DFT results

When tetragonal LaEuAsSe (space group P4/mmm, no. 123) is calculated with r²SCAN+rVV10, the density is 6.44 g/cc, the energy above the lowest-energy combination of other phases is 14 meV atom⁻¹, the E_coh per atom is 5.18 eV atom⁻¹ and the density of states at the Fermi level is 0.49 per eV per atom.
When Hf9Pb3C7 (space group P3m1) (no spin) is calculated with r²SCAN+rVV10, the cell volume per atom is 16.0 Å³ per atom.
We ran r²SCAN on a (0001)-oriented trigonal copper monoselenide surface (space group P-3m1, no. 164) and found that its surface energy per unit area is 0.20 J m⁻².
We ran VASP (PBEsol) on H in Al–100 ppm Y at 150 °C and found that its Em is 0.170 eV, its trap binding energy Eb is 0.282 eV, its log10(D_app [m²/s]) is -8.963 and its decimal logarithm of the effective Sieverts solubility in mol·m⁻³·Pa^(−1/2) is -7.40.
When Tl3ICl2 (space group P4/mmm) is calculated with HSE, the calculated E_gap is 2.48 eV.
We ran our DFT code (r²SCAN) on MoTe2 with Nb impurities at 10^20.32 cm⁻³, grown at 800 °C under conditions corresponding to 0.05 on a scale from anion-poor (0) to anion-rich (1) and found that its log10 of the hole concentration in cm⁻³ is 20.32, its acceptor energy level is 0.0649 eV, its decimal logarithm of the solubility in atoms per cubic centimetre is 21.07 and its supersaturation Δμ is -0.342 eV.
When the hydrogen-terminated (111) diamond surface is calculated with VASP (PBE), the grafting energy E_graft is 0.000 eV per site and the χ is -0.868 eV.
We ran r²SCAN on a neutral Cd vacancy in K4CdAs2 (space group R-3m) and found that its ΔM_tot per vacancy is 0.00 Bohr magnetons.
We ran r²SCAN on tetragonal TlBi(AsO4)2 (space group I-4, no. 82) and found that its formation energy from the elements is -1.27 eV atom⁻¹.
When monoclinic Li4TaO4F (space group C2/m, no. 12) is calculated with HSE, the calculated E_gap is 4.52 eV.
We ran our DFT code (r²SCAN) on Si(111) terminated with 2/3 H and 1/3 Cl under −3% strain and found that its χ is 4.64 eV.
When trigonal ZnGa2ZrN4 (space group P3m1, no. 156) is calculated with HSE, the formation energy from the elements is -0.78 eV atom⁻¹.